DFT results

r2SCAN ΔSCF on r2SCAN+rVV10 geometries gives a C atom (bonded to F and 2 C, and to Ru of the surface; C-F 1.41 Å, C-C 1.44 to 1.47 Å, C-surface Ru 2.14 Å) of intact adsorbed hexafluorobutadiene on bare Ru(0001) surface (θ = 0.99 nm⁻²) (remark: not checked against measurements) a core-level C 1s binding-energy shift (relative to C bonded to 2 C and F in gaseous C4F6, after adding the adsorbate-free surface's work function) of -2.99 eV, an initial-state part of the C 1s shift (relative to C bonded to 2 C and F in gaseous C4F6, after adding the adsorbate-free surface's work function) of 0.42 eV and a final-state (screening) part of the C 1s shift (relative to C bonded to 2 C and F in gaseous C4F6, after adding the adsorbate-free surface's work function) of -3.41 eV. HSE06 ΔSCF on r2SCAN+rVV10 geometries gives a C atom (in C9H24HfN3; bonded to 3 H and N; one of 3 alike) of the adsorbed product of the step O-H* + Hf(NEtMe)4 → O-Hf(NEtMe)3* + HNEtMe on amorphous SiO2 surface with OH at an areal density of 4.1 nm⁻² (θ = 0.69 nm⁻²) (remark: not checked against measurements; one small patch, and a learned potential made the glass; the surface is metastable, as it has a lower form; the product may have lower forms) a binding-energy offset of the C 1s photoemission line from that of C bonded to one N and 3 H in Hf(NMeEt)4 gas of 0.39 eV. r2SCAN ΔSCF on r2SCAN+rVV10 geometries predicts that a C atom (bonded to 2 H, N and C; one of 2 alike) of intact adsorbed trimethyl(pyrrolidino)silane on monoclinic HfO2(-111) hydroxylated to 2.3 bridged and 2.3 terminal OH groups/nm² (θ = 0.76 nm⁻²) (remark: not checked against measurements) has a core-level C 1s binding-energy shift (relative to C bonded to 2 H, N and C in gaseous SiMe3(NC4H8)) of -0.35 eV, an initial-state part of the C 1s shift (relative to C bonded to 2 H, N and C in gaseous SiMe3(NC4H8)) of 0.88 eV and a final-state (screening) part of the C 1s shift (relative to C bonded to 2 H, N and C in gaseous SiMe3(NC4H8)) of -1.23 eV. HSE06 ΔSCF on r2SCAN geometries predicts that B on Si's site next to interstitial C in diamond cubic Si (space group Fd-3m) (charge +1, atom: C with 1 B at 1.42 Å and 3 Si at 2.04 to 2.05 Å, part of the defect) (remark: such values missed their lab check; one k-point can split like atoms by about 0.3 eV) has a C 1s binding energy minus that of carbon substituting for silicon in charge state 0 of 0.22 eV. PBEsol ΔSCF on r2SCAN+rVV10 geometries predicts that a C atom (in C12H30HfN3; bonded to 3 H and C; one of 6 alike) of the adsorbed product of the step O-H* + Hf(NEt2)4 → O-Hf(NEt2)3* + HNEt2 on hydroxylated α-Al2O3(0001) surface with 15.3 bridging OH groups per nm² (θ = 0.73 nm⁻²) (remark: not checked against measurements; the product may have lower forms) has a core-level C 1s binding-energy shift (relative to C bonded to 3 H and C in gaseous Hf(NEt2)4) of -1.25 eV. PBEsol ΔSCF on r2SCAN+rVV10 geometries gives a C atom (bonded to 2 H and 2 C) of intact adsorbed EtCOOH on bare Ir(111) surface (θ = 0.98 nm⁻²) (remark: not checked against measurements; the hole is probably overscreened in this small cell; a charge-transfer final state, so the main line may lie higher) a core-level C 1s binding-energy shift (relative to C bonded to 2 H and 2 C in gaseous EtCOOH, after adding the adsorbate-free surface's work function) of -0.27 eV. PBEsol ΔSCF on r2SCAN+rVV10 geometries gives a C atom (bonded to H, O and C, and to Mo of the surface) of intact adsorbed benzaldehyde on p(2×1)-O/Mo(110) (0.5 ML, threefold hollow) (θ = 0.89 nm⁻²) (remark: not checked against measurements) a core-level C 1s binding-energy shift (relative to C bonded to H, O and C in gaseous benzaldehyde, after adding the adsorbate-free surface's work function) of -3.44 eV.